Computed values

Calculations on substitutional Sr on the Ba site (Sr_Ba) in rhombohedral BaRhCu2 (R3m, No. 160) (sublattice concentration 1/8) with vdW-DF-cx yield a DOS near EF (about ±0.4 eV) of 0.569 states/eV per atom.

With HSE06, we obtain for a neutral In-on-Al antisite (3-fold site) in In4Al2N5As (Cm) (36-atom cell) a DOS near EF (about ±0.4 eV) of 0.052 states/eV per atom.

Calculations on Ag4CuAl3 (P2/m) with r2SCAN yield a DOS near EF (about ±0.4 eV) of 0.244 states/eV per atom.

Calculations on substitutional Sc on the Nb site (Sc_Nb) in tetragonal NbRh (P4/mmm, No. 123) (sublattice concentration 1/16) with LDA yield a DOS near EF (about ±0.4 eV) of 0.874 states/eV per atom.

Calculations on substitutional Bi on the Au site (Bi_Au) in tetragonal Au2AgAlTe4 (I-42m, No. 121) (sublattice concentration 1/8) with PBEsol yield a DOS near EF (about ±0.4 eV) of 0.473 states/eV per atom.

Calculations on neutral antisite Te on the Cr sublattice (Te_Cr) in orthorhombic MnCr2TeO8 (Cmmm, No. 65) (supercell of 24 atoms) with optB88-vdW (remark: not the ground state) yield a DOS near EF (about ±0.4 eV) of 0.301 states/eV per atom, a DOS spin polarization near EF of 42.00 %, a M_tot per cell of 12.2 Bohr magnetons and a maximum spin magnetic moment on a single atom of 2.534 Bohr magnetons.

Calculations on substitutional O on the N site (O_N) in hexagonal K3N (tripotassium nitride) (P63/mcm, No. 193) (sublattice concentration 1/6) with vdW-DF-C09 yield a DOS near EF (about ±0.4 eV) of 0.702 states/eV per atom.

Calculations on In substituting for Zn (site 3 of 3) in Sr2Pd4Zn5 (Fmmm) (1 in 15) with BEEF-vdW yield a DOS near EF (about ±0.4 eV) of 0.375 states/eV per atom.

With GAM, we obtain for substitutional Re on the Nb site (Re_Nb) in A15 triniobium aluminide (sublattice concentration 1/24) a DOS near EF (about ±0.4 eV) of 1.251 states/eV per atom.

Calculations on triclinic Ge5Si5C2 (P1, No. 1) with r2SCAN yield a DOS near EF (about ±0.4 eV) of 0.109 states/eV per atom.

Calculations on Pd substituting for Co in FeCo2Ga (Fm-3m) (1 in 16) with PBEsol yield a DOS near EF (about ±0.4 eV) of 0.575 states/eV per atom, a DOS spin polarization near EF of -29.94 %, a M_tot per cell of 40.66 Bohr magnetons and a maximum spin magnetic moment on a single atom of 2.809 Bohr magnetons.

Calculations on a neutral vacant Au site (Va_Au) in tetragonal ZrAuAl2 (P4/mmm, No. 123) (supercell of 32 atoms) with r2SCAN+D3(BJ)+SOC yield a DOS near EF (about ±0.4 eV) of 0.418 states/eV per atom.

Calculations on orthorhombic CoCrAs2(100) (Pmn21, No. 31) (6.9-Å-thick slab) with LDA yield a DOS near EF (about ±0.4 eV) of 1.019 states/eV per atom, a DOS spin polarization near EF of 18.30 % and a maximum spin magnetic moment on a single atom of 2.729 Bohr magnetons.

Calculations on substitutional C on the S site (C_S) (4-fold site) in hexagonal Nb3S4 (P63/m, No. 176) (doped with 12.5% carbon) with HSE12 yield a DOS near EF (about ±0.4 eV) of 0.195 states/eV per atom.

Calculations on a neutral Y-on-Bi antisite (site 2 of 4) in Y4Rh3Bi8 (P-4m2) (30-atom cell) with optB88-vdW (remark: doubtful) yield a DOS near EF (about ±0.4 eV) of 0.700 states/eV per atom.

With WC, we obtain for substitutional Sn on the Pd site (Sn_Pd) in rhombohedral Pd3Te8 (R-3, No. 148) (sublattice concentration 1/9) a DOS near EF (about ±0.4 eV) of 0.549 states/eV per atom.

Calculations on a neutral native Zn interstitial (Zn_i) in orthorhombic Ba3Zn4Si4 (Immm, No. 71) (supercell of 33 atoms) with r2SCAN+D3(BJ) yield a DOS near EF (about ±0.4 eV) of 0.269 states/eV per atom.

Calculations on substitutional Ti on the Hf site (Ti_Hf) (site 1 of 2) in monoclinic Hf2ZrVSe8 (P2/m, No. 10) (sublattice concentration 1/4) with rVV10 yield a DOS near EF (about ±0.4 eV) of 0.293 states/eV per atom, a DOS spin polarization near EF of 53.95 %, a M_tot per cell of 2.156 Bohr magnetons and a maximum spin magnetic moment on a single atom of 1.204 Bohr magnetons.

Calculations on tetragonal TiTa2Si2 (P4/mbm, No. 127) with r2SCAN yield a DOS near EF (about ±0.4 eV) of 0.316 states/eV per atom.

With HSE06, we obtain for substitutional O on the N site (O_N) in orthorhombic Zr3SnN (Cmcm, No. 63) (sublattice concentration 1/6) a DOS near EF (about ±0.4 eV) of 0.382 states/eV per atom.

Calculations on substitutional P on the N site (P_N) in antiperovskite Cr3GaN (Pm-3m, No. 221) (sublattice concentration 1/8) with AM05 yield a DOS near EF (about ±0.4 eV) of 1.113 states/eV per atom.

With r2SCAN, we obtain for spinel trinickel tetrasulfide a DOS near EF (about ±0.4 eV) of 0.584 states/eV per atom.

Calculations on Zr2Pd9Cu (P4/mmm) with HSE06 yield a DOS near EF (about ±0.4 eV) of 0.415 states/eV per atom.

Calculations on substitutional Sb on the Al site (Sb_Al) (site 1 of 3) in hexagonal WAl5 (P6322, No. 182) (sublattice concentration 1/30) with r2SCAN yield a DOS near EF (about ±0.4 eV) of 0.227 states/eV per atom.